First-principles data

Compound & Space group & System & Method & Result \\
\hline
Ga2NAs & R3m & Te substituting for As, 25% Te & DFT (LDA) & D(E) averaged from about 0.4 eV below to about 0.4 eV above E$_{F}$ 0.167 states/eV per atom \\
L12 Fe3Ni & Pm-3m & - & rSCAN & D(E) averaged from about 0.4 eV below to about 0.4 eV above E$_{F}$ 0.877 states/eV per atom; spin polarization near E$_{F}$ -71.14 %; largest local magnetic moment (spin contribution) 2.737 μ_B \\